r2SCAN+rVV10 gives HfNbTe<sub>4</sub> in P-3m1 a bulk modulus B of 30 GPa.

r²SCAN predicts that a neutral O vacancy in KNa<sub>2</sub>CuO<sub>2</sub> in I4mm has a vacancy-induced change in total magnetic moment of 0.00 μ_B.

r²SCAN gives the Ca<sub>7</sub>Ir<sub>16</sub>VO<sub>48</sub>(111) surface in P1 (remark: may be polar) a γ<sub>surf</sub> of 0.97 J m⁻².

r²SCAN gives Ti6Co5Cu in Immm a formation energy per atom of -0.34 eV per atom.